DFT results

## AuIn (Pm)
DFT-LDA results
formation energy: -0.12 eV atom⁻¹
measured: AuIn (phase not stated): formation enthalpy -10.8 kcal/mol (298.15 K)

## Hf4SeS3Te4, 2D form
DFT (PBE) results
formation energy: -1.17 eV atom⁻¹

## 3R-MoSSe (R3m), sheet, 1 layer
rev-vdW-DF2 results
formation energy: -0.78 eV atom⁻¹

## 6H-CdI2 (P3m1)
PBE+D3(BJ) results
formation energy: -0.88 eV atom⁻¹
measured: CdI2 (phase not stated): formation enthalpy -48.4 kcal/mol, or -0.6996 eV/atom (298 K)

## TiMoC (P3m1)
optB86b-vdW results
remark: doubtful: it includes the strain energy of another functional's geometry
formation energy: -0.51 eV atom⁻¹

## NaSc2AgO4 (C2/m)
DFT-LDA results
remark: doubtful: it includes the strain energy of another functional's geometry
formation energy: -2.80 eV atom⁻¹

## LaYO3 (C2/m)
TPSS results
remark: doubtful: it includes the strain energy of another functional's geometry
formation energy: -3.52 eV atom⁻¹

## Cd2SnO4 (Pbam)
DFT (PBEsol) results
formation energy: -1.41 eV atom⁻¹

## NaYBi (I4/mmm)
WC results
remark: doubtful: it includes the strain energy of another functional's geometry
formation energy: -0.62 eV atom⁻¹

## CoPdNi (P3m1)
PET-OMat-S (machine-learned potential) results
formation energy: 0.07 eV atom⁻¹

## W3SeS5, sheet
PET-OMAD-S+D3(BJ) (machine-learned potential) results
formation energy: -0.79 eV atom⁻¹

## Sc2AlGaO6 (R3)
LAK results
remark: doubtful: it includes the strain energy of another functional's geometry
formation energy: -3.27 eV atom⁻¹

## Sn2GeSiO8 (Imm2)
r2SCAN+D3(BJ)-ATM results
formation energy: -2.06 eV atom⁻¹

## InGaAl3P2As3 (Cm)
MACE-MPA-0 (machine-learned potential) results
formation energy: -0.44 eV atom⁻¹

## NbMo3Se5Te3 (P3m1)
DFT-LDA results
remark: doubtful: it includes the strain energy of another functional's geometry
formation energy: -0.57 eV atom⁻¹

## Be4Zn6SeS3Te6 (Pm)
revPBE results
remark: doubtful: it includes the strain energy of another functional's geometry
formation energy: -0.50 eV atom⁻¹